DFT results

compound	symmetry	system	theory	substitution energy [eV]
LaRu4B4	No. 86	Ca substitutional on La, 1 in 4	hybrid DFT (HSE06)	1.48
GaAl3P2As2	P-4m2	In substituting for Al (next to 4 As), 1 in 12	DFT-PBEsol	0.65